Calculated properties

HSE06-D3//r2SCAN+rVV10 predicts that pyridine adsorbed on amorphous InGaZnO4 with 6.9 OH per nm² (coverage 0.86 per nm², intact) (remark: not checked against measurements; one small patch, and a learned potential made the glass; the surface is metastable, as it has a lower form; a bond of the surface opens) has an E_ads (negative for stable adsorption) of -1.16 eV.
PBE0-D3(BJ) predicts that gaseous Ti(CH2Ph)(NMe2)3 has a permanent dipole moment of 2.33 D, a highest occupied molecular orbital (HOMO) energy of -5.61 eV, a calculated energy difference between the LUMO and the HOMO of 4.99 eV, a zero-point vibrational correction of 953.0 kJ mol⁻¹, a molar entropy under standard conditions of pressure, 298 K of 636 J/(mol K) and a harmonic wavenumber of the strongest infrared band of 2975 1/cm.
PBEsol on rescaled r2SCAN geometries predicts that mode I cleavage on (100) in purple plague in Fm-3m (fluorite-type structure, with a stepped cut in a cell of 4.25 × 8.49 Å) (remark: not checked against measurements) has a relaxed work of separation W_sep for the lowest-energy structure found with r2SCAN (both surfaces combined) of 3.15 J m-2.
GGA-PBEsol predicts that Co_3 on clean β-Mo2N(001) (lowest form found, unreacted with the surface) (remark: the same calculation in r2SCAN+rVV10 missed its lab check; rests on an intact structure that is metastable against reacting with the surface; its magnetic state differs between methods) has an average adatom–adatom binding energy per atom of the cluster, isolated-adatom reference (positive = attractive) of 0.21 eV, a dissociation energy for loss of one atom as an isolated adatom of 0.58 eV, an energy per metal atom referenced to the bulk phase of the metal of 0.89 eV and an E_bind per atom, free-atom reference (positive = stable) of 4.93 eV.
rev-vdW-DF2//r2SCAN+rVV10 predicts that the etch step *Rh + *O → RhO(g) (the Rh is an adatom, and takes O from the terrace) on Rh(111) with 1.0 O per nm² on its terrace (0.99 nm² cell) (remark: not checked against measurements; its electronic state is in doubt; r2SCAN+rVV10's magnetism here may be an artefact; the open-shell product is less sure) has an overall barrier including desorption (largest rise from any state to a later one) of 4.43 eV.
transition-state theory on rev-vdW-DF2//r2SCAN+rVV10 gives the reaction Ru(tmm)(CO)3 → Ru(tmm)(CO)2* + CO (Ru(tmm)(CO)3 = tricarbonyl(trimethylenemethane)ruthenium) on a-Si3N4 with 4.3 NH2/nm² and 4.3 NH/nm² (1.16 nm² cell, gas at 10 Pa) (remark: this method missed its lab check on sticking probabilities; its edge-sharing tetrahedra may be unusually reactive; one patch of a glass that a learned potential made; the slab has a lower form) a log10(r_net / s⁻¹) per site at 150 °C, competing reactions neglected of -12.6, a log10(r_net / s⁻¹) per site at 250 °C, competing reactions neglected of -10.3, a log10(r_net / s⁻¹) per site at 350 °C, competing reactions neglected of -8.6 and a log10(r_net / s⁻¹) per site at 450 °C, competing reactions neglected of -7.4.
TASK on r2SCAN geometries gives C2/m β-Ga2O3 with 8.33% Mo-for-Ga substitution (3.2×10²¹ dopants per cm³) (periodic array of neutral dopants, site beside 6 O, at the undoped r2SCAN lattice, no spin-orbit coupling) (remark: not checked against measurements) a doped-to-undoped conduction band velocity ratio at the filling level for one electron per dopant, corrected for supercell band folding of 0.84, an unfolded conduction band (CB) weight at the Fermi level for an electron density equal to the dopant density of 79 %, a Mo character of the conduction band at the Fermi level corresponding to one electron per dopant of 11 % and a fraction of the conduction band on the replaced host atom prior to doping, at the filling level for one electron per dopant of 4.1 %.
r²SCAN predicts that a Zn atom (bonded to 5 O at 1.96 to 2.35 Å) in In-Ga-Zn oxide (amorphous, 1:3:6 metal atomic ratio) (defect-free, quenched sample 3) (remark: such values missed their lab check; a learned potential made the glass) has a ⁶⁷Zn quadrupole coupling C_Q (eQV_zz/h) of 34.3 MHz and an electric field gradient asymmetry parameter of 0.81.
CCSD(T)//ωB97X-D3(BJ) predicts that the gas-phase dissociative ionization e⁻ + PMe2(NCO) → PMe(NCO)⁺ + CH3 + 2 e⁻ (remark: not checked against measurements) has a thermochemical reaction threshold ΔE(0 K) of 10.89 eV.
r2SCAN+rVV10 predicts that a C atom (in C4F6; bonded to 2 F and C, and to Si of the surface) of reacted hexafluorobutadiene (inserted into a surface Ge-Si bond) on Si0.5Ge0.5(100)(2×1) surface with one hydrogen atom bonded to each end of every dimer (coverage 0.82 per nm²) (remark: one random arrangement of the alloy; other products may be lower) has a r(C-F) of 1.38 Å, a d_C-C of 1.48 Å, a r(C_ads–Si_surf) of 1.95 Å and a z − z(top heavy atom of the adsorbate-free surface) of 1.6 Å.
scalar-relativistic CCSD(T) predicts that the isolated neutral Cd–Pt diatomic system (lowest electronic state found, head-on collision, by centre-of-mass energy) (remark: not checked against measurements; lacks spin-orbit coupling, which matters here; less sure, as one determinant describes the pair poorly) has a distance of closest approach at 1 eV of 2.033 Å.
r2SCAN molecular dynamics gives the C PKA in silicon carbide in F-43m (bonded to 4 Si, 184-atom cell at 0 K, kicked about 3° off [111], 68° from pointing at a bonded neighbour, on a line that passes 1.6 Å from the Si atom 3.2 Å ahead) a peak kinetic energy of any non-PKA atom (11.9 eV recoil) of 2.3 eV, a peak kinetic energy of any non-PKA atom (14.3 eV recoil) of 2.0 eV, a peak kinetic energy of any non-PKA atom (17.2 eV recoil) of 1.7 eV, a peak kinetic energy of any non-PKA atom (18.8 eV recoil) of 2.1 eV, a peak kinetic energy of any non-PKA atom (20.6 eV recoil) of 0.9 eV and a peak kinetic energy of any non-PKA atom (22.6 eV recoil) of 1.1 eV.
DD-r2SCAN predicts that S substituting for O (S_O) in bixbyite indium oxide in Ia-3 (net spin 1 μB at charge +1 and 0 μB at charge 0) (remark: one charge is never the lowest (negative U); such barriers missed their lab check, and real ones can be far lower) has a height of the crossing point above the initial-state minimum in the configuration coordinate diagram, electron capture at q = +1 of 0.06 eV and a Marcus barrier height for electron trapping at the defect with charge +1 of 0.17 eV.
transition-state theory on ωB97M(2)//PBE0-D3(BJ) gives the gas-phase reaction SiH3Cl + NH3 → SiH3(NH2) + HCl (remark: not checked against measurements; the barrier from the reactants' complex may be much higher) a decadic logarithm of the rate per molecule (s⁻¹) at T = 200 °C with 100 Pa of the co-reactant of -4.0, a decadic logarithm of the rate per molecule (s⁻¹) at T = 300 °C with 100 Pa of the co-reactant of -2.8 and a decadic logarithm of the rate per molecule (s⁻¹) at T = 400 °C with 100 Pa of the co-reactant of -1.9.
transition-state theory on r2SCAN+rVV10 gives the reaction Ru(acac)2(CO)2 → C12H13O6Ru* + H* (by C-H scission; Ru(acac)2(CO)2 = bis(acetylacetonato)dicarbonylruthenium) on bare Ru(0001) slab (1.57 nm² cell, gas at 10 Pa) (remark: this method missed its lab check on sticking probabilities; with estimated vibrations) a log10(k_−1/s⁻¹) for the reverse step at 250 °C of 3.0 and a log10 of the reaction probability per surface collision at 250 °C of 0.0.
r2SCAN+rVV10 gives a C atom (bonded to 3 H and C; the higher in binding energy of 2 such; one of 2 alike) of gaseous N,N'-diisopropylformamidine (HiPr-fmd) (isolated molecule) a r(C-H) of 1.09 Å and a d_C-C of 1.53 Å.